1. InGaSeS (space group P-3m1): a photodiode's simulation (drift-diffusion, with HSE06's gap and AMSET on r2SCAN's bands) photodiode bandwidth 31.42 GHz, bandwidth-efficiency product 21.67 GHz, saturation current density 5905.2 A/cm²
2. Mg2Cd3TeS4 (space group I-4m2): a photodiode's simulation (drift-diffusion, with HSE06's gap and AMSET on r2SCAN's bands) photodiode bandwidth 3.83 GHz, bandwidth-efficiency product 3.51 GHz, saturation current density 484.4 A/cm², quantum efficiency at 670 nm 92 %
3. Cd3TeSe2 (space group Fdd2): a photodiode's simulation (drift-diffusion, with HSE06's gap and AMSET on r2SCAN's bands) photodiode bandwidth 13.95 GHz, bandwidth-efficiency product 13.95 GHz, saturation current density 979.6 A/cm², quantum efficiency at 670 nm 100 %
4. samarium disilicate (Sm2Si2O7) (space group P21/c): a photodiode's simulation (drift-diffusion, with HSE06's gap and AMSET on r2SCAN's bands) (remark: for evenly absorbed light, since the calculation absorbs none) photodiode bandwidth 0.23 GHz, saturation current density 93.2 A/cm²
5. Cs2ZrB2O6 (space group R-3m): a photodiode's simulation (drift-diffusion, with HSE06's gap and AMSET on r2SCAN's bands) photodiode bandwidth 1.828 GHz, bandwidth-efficiency product 0.04 GHz, saturation current density 701.6 A/cm², quantum efficiency at 213 nm 2 %
6. orthorhombic Sr2Si (space group Pnma): a photodiode's simulation (drift-diffusion, with HSE06's gap and carriers and r2SCAN's spectrum) photodiode bandwidth 18.44 GHz, bandwidth-efficiency product 17.29 GHz, saturation current density 9910.1 A/cm²
7. Ga2Sr3N4 (space group Pnna): a photodiode's simulation (drift-diffusion, with HSE06's gap and AMSET on r2SCAN's bands) (remark: for evenly absorbed light, since the calculation absorbs none) photodiode bandwidth 1.60 GHz, saturation current density 1370.7 A/cm²
8. antimony selenobromide (SbSeBr) (space group Pnma): a photodiode's simulation (drift-diffusion, with HSE06's gap and AMSET on r2SCAN's bands) photodiode bandwidth 1.18 GHz, bandwidth-efficiency product 1.18 GHz, saturation current density 374.2 A/cm², quantum efficiency at 355 nm 100 %
9. ZrBiO4 (space group P-1): a photodiode's simulation (drift-diffusion, with HSE06's gap and AMSET on r2SCAN's bands) photodiode bandwidth 1.43 GHz, bandwidth-efficiency product 1.43 GHz, saturation current density 226.0 A/cm², quantum efficiency at 193 nm 100 %
10. GeSi7 (space group P-43m): a photodiode's simulation (drift-diffusion, with HSE06's gap and carriers and r2SCAN's spectrum) photodiode bandwidth 93.75 GHz, bandwidth-efficiency product 7.90 GHz, saturation current density 39683.7 A/cm²
11. BiAg2O3 (space group Pnn2): a photodiode's simulation (drift-diffusion, with HSE06's gap and AMSET on r2SCAN's bands) photodiode bandwidth 0.63 GHz, bandwidth-efficiency product 0.63 GHz, saturation current density 53.5 A/cm², quantum efficiency at 193 nm 100 %
12. GaMgAgSe3 (space group Cm): a photodiode's simulation (drift-diffusion, with HSE06's gap and carriers and r2SCAN+rVV10's spectrum) (remark: for evenly absorbed light, since the calculation absorbs none) photodiode bandwidth 3.35 GHz, saturation current density 340.3 A/cm²
13. lithium zirconate (Li2ZrO3) (space group C2/m): a photodiode's simulation (drift-diffusion, with HSE06's gap and AMSET on r2SCAN's bands) photodiode bandwidth 2.03 GHz, bandwidth-efficiency product 2.03 GHz, saturation current density 565.5 A/cm², quantum efficiency at 193 nm 100 %
14. NbCa5N5 (space group Pbcm): a photodiode's simulation (drift-diffusion, with HSE06's gap and AMSET on r2SCAN's bands) photodiode bandwidth 3.88 GHz, bandwidth-efficiency product 3.88 GHz, saturation current density 297.0 A/cm², quantum efficiency at 355 nm 100 %
15. PtLaI (space group P-3m1): a photodiode's simulation (drift-diffusion, with HSE06's gap and AMSET on r2SCAN's bands) photodiode bandwidth 0.66 GHz, bandwidth-efficiency product 0.66 GHz, saturation current density 73.4 A/cm², quantum efficiency at 530 nm 100 %
16. silver indium sulfide (AgInS2) (space group Pna21): a photodiode's simulation (drift-diffusion, with HSE06's gap and AMSET on r2SCAN's bands) photodiode bandwidth 11.75 GHz, bandwidth-efficiency product 11.75 GHz, saturation current density 434.5 A/cm², quantum efficiency at 193 nm 100 %
17. KScS2O8 (space group C2/m), wavelength: 160, thickness: 2000, diameter: 80, bias: 5, gap: HSE06, bands: semilocal: a photodiode's simulation (drift-diffusion, with HSE06's gap and AMSET on r2SCAN's bands) photodiode bandwidth 0.17 GHz, quantum efficiency at 160 nm 100 %, bandwidth-efficiency product 0.17 GHz, saturation current density 13.0 A/cm²
18. silver ditungstate (Ag2W2O7) (space group P-1): a photodiode's simulation (drift-diffusion, with HSE06's gap and AMSET on r2SCAN's bands) (remark: relaxed again to a volume 8% smaller than its try's) photodiode bandwidth 0.24 GHz, bandwidth-efficiency product 0.24 GHz, saturation current density 20.2 A/cm², quantum efficiency at 248 nm 100 %
19. Al2SiTe (space group I-42d): a photodiode's simulation (drift-diffusion, with HSE06's gap and carriers and r2SCAN's spectrum) (remark: for evenly absorbed light, since the calculation absorbs none) photodiode bandwidth 37.72 GHz, saturation current density 15315.1 A/cm²
20. Sn3BaS4 (space group Pm): a photodiode's simulation (drift-diffusion, with HSE06's gap and carriers and r2SCAN+rVV10's spectrum) photodiode bandwidth 4.54 GHz, bandwidth-efficiency product 4.37 GHz, saturation current density 1000.9 A/cm², quantum efficiency at 980 nm 96 %
21. PrSeBr (space group P21/c), wavelength: 200, thickness: 2000, diameter: 50, bias: 3, gap: HSE06, bands: semilocal: a photodiode's simulation (drift-diffusion, with HSE06's gap and AMSET on r2SCAN's bands) photodiode bandwidth 0.73 GHz, quantum efficiency at 200 nm 100 %, bandwidth-efficiency product 0.73 GHz, saturation current density 43.5 A/cm²
22. HgCuAgSiS4 (space group I-4), wavelength: 850, thickness: 800, diameter: 10, bias: 2.8, gap: HSE06, bands: hse06, shift: -0.42: a photodiode's simulation (drift-diffusion from r2SCAN and HSE06, with an input set by hand) (remark: with an input set by hand) photodiode bandwidth 12.32 GHz, quantum efficiency at 850 nm 95 %, bandwidth-efficiency product 11.73 GHz, saturation current density 3936.7 A/cm²
23. silicon diselenide (SiSe2) (space group P21/c), wavelength: 280, thickness: 2000, diameter: 50, bias: 3, gap: HSE06, bands: semilocal: a photodiode's simulation (drift-diffusion, with HSE06's gap and AMSET on r2SCAN's bands) photodiode bandwidth 2.75 GHz, quantum efficiency at 280 nm 100 %, bandwidth-efficiency product 2.75 GHz, saturation current density 99.8 A/cm²
24. GaDy3S6 (space group Cmc21): a photodiode's simulation (drift-diffusion, with HSE06's gap and AMSET on r2SCAN's bands) photodiode bandwidth 1.65 GHz, bandwidth-efficiency product 1.65 GHz, saturation current density 165.4 A/cm², quantum efficiency at 355 nm 100 %